{"compound": "wurtzite GaN", "space_group": "P63mc", "system": "Cd on Ga's site next to S on N's site, charge +1, spin 1/2, about C1 symmetry, nucleus: Cd with 3 N at 2.10 to 2.21 Å and 1 S at 2.40 Å, part of the defect, 2.21 Å from the atom with the most spin", "method": "HSE06 hybrid DFT", "remark": "the isotropic part lacks core polarization", "¹¹¹Cd principal hyperfine coupling of smallest magnitude [MHz]": 352, "¹¹¹Cd principal hyperfine coupling of intermediate magnitude [MHz]": 482, "cadmium-111 principal hyperfine constant largest in magnitude [MHz]": 503}
{"compound": "HfB2", "space_group": "P6/mmm", "system": "AlB2-type structure, in tension along [0001], other stresses relaxed", "method": "r2SCAN meta-GGA", "minimum phonon frequency over q-points commensurate with a small supercell at a tensile strain of 25% (excluding acoustic modes at Γ, imaginary given as negative) [THz]": 1.75}
{"compound": "alpha-quartz SiO2", "space_group": "P3221", "system": "P on Si's site next to P on Si's site, net spin 0 μB at charge +2 and 1 μB at charge +1", "method": "DD-r2SCAN", "remark": "one charge is never the lowest (negative U); the pair isn't bound at some charges; one vibration describes it poorly; such values missed their lab check", "Huang-Rhys parameter for charge state +2, from the relaxed geometry of charge state +1": 100, "1D effective phonon energy ħΩ, charge +2, +2/+1 CCD [meV]": 38, "1D effective phonon energy ħΩ, charge +1, +2/+1 CCD [meV]": 36, "full width at half maximum of the emission band at 0 K for hole capture at charge +1 [eV]": 0.81}
{"compound": "beta-silicon nitride", "system": "Rh at an interstitial site (Rh_i), charge -2, spin 1/2, about C3h symmetry, nucleus: N with 3 Si at 1.71 to 1.77 Å, 2.96 Å from the atom with the most spin, mean of 6 alike", "method": "HSE06 hybrid DFT", "remark": "this charge is never the stable one", "¹⁴N principal hyperfine coupling constant (smallest in magnitude) [MHz]": 10.4, "¹⁴N A-tensor eigenvalue of intermediate magnitude [MHz]": 10.4, "¹⁴N hyperfine A-tensor eigenvalue with the largest absolute value [MHz]": 14.9, "core spin-polarisation contribution to the ¹⁴N Fermi contact term [MHz]": -1.26}